Simulation summary

1. rutile TiO2 supercell (16 formula units) containing 1 oxygen vacancy and 2 Al substituting for Ti, lowest arrangement found, (001) film at 0% biaxial strain, space group Cm: PBEsol (remark: not checked against measurements) lowest zone-center optical phonon (47-atom cell, no LO-TO splitting) 66 cm-1, highest zone-center optical phonon (47-atom cell, no LO-TO splitting) 883 cm-1